DFT results

The (1 0 2) face of Cu1 I1 Te2 (P21/c, #14) was studied in r2SCAN+rVV10, where its surface energy equals 0.3 J/m².

Within r2SCAN meta-GGA, the (0 1 0) face of Hf8 N1 O32 Sn7 (Fmmm, #69) (remark: perhaps lowered by a distortion) is found to have a surface energy of 0.7 J/m².

Within r2SCAN+rVV10, the (2 0 1) face of Hg1 In4 Se3 (Pmn21, #31) is found to have a surface energy of 0.4 J/m².

Within r2SCAN+U, the (21-34) surface of Mg3MoO6 (R-3) is found to have a surface energy of 1.2 J/m².